Calculations on bond scission in (CH₃)₂NNH₂* to give N(CH₃)₂* and NH₂* on Ir(111) with a pre-existing CH₂CHCH₂ adlayer of density 2.9 nm⁻² (surface cell area 1.03 nm²) with harmonic transition-state theory on optB88-vdW//rev-vdW-DF2 (remark: the same calculation in rev-vdW-DF2 missed its lab check on clean surfaces' barriers; the layer rearranges into a higher form than its reference, and a lower one may exist; any barrier to entering the layer is left out; may be too fast, as any rise to the separated fragments isn't counted) yield a decadic logarithm of the reactive sticking coefficient at 300 °C in the absence of blocking by the layer of 0.0.
Calculations on the elementary step CH₃CH₂OH* → CH₃CH₂O* + H* on Mo(110) precovered with 2.3 cyclopentadienyl groups per nm² (surface cell area 1.75 nm²) with harmonic transition-state theory on RPBE//rev-vdW-DF2 (remark: any barrier to entering the layer is left out) yield a decadic logarithm of the reactive sticking coefficient at 300 °C in the absence of blocking by the layer of -8.7.